r2SCAN+rVV10 gives an F atom (bonded to Hf; one of 4 alike) of intact adsorbed HfF4 on amorphous SiO2 with 4.1 OH groups/nm² (θ = 0.69 nm⁻²) (remark: one small patch, and a learned potential made the glass; the surface is metastable, as it has a lower form) a d(F–Hf) of 1.89 Å and a height z (z = 0 at the top heavy atom of the adsorbate-free surface) of 2.7 Å.

r2SCAN+rVV10 predicts that an F atom (in F4Hf; bonded to Hf; one of 3 alike) of reacted HfF4 (turned into ClF4Hf (with Cl from the slab, on Si)) on chlorine-passivated Si(100)-2×1 surface with a single Cl on every dimer atom (θ = 0.85 nm⁻²) (remark: other products may be lower) has a d(F–Hf) of 1.89 Å and a height z (z = 0 at the top heavy atom of the adsorbate-free surface) of 1.4 Å.

r2SCAN gives F on O's site next to a vacancy of Si in HfSiO4 [I41/amd] (charge -3, Cs symmetry) a minimum F-Hf bond distance at the defect site of 2.028 Å and a total magnetic moment (spin contribution) of 0 μB.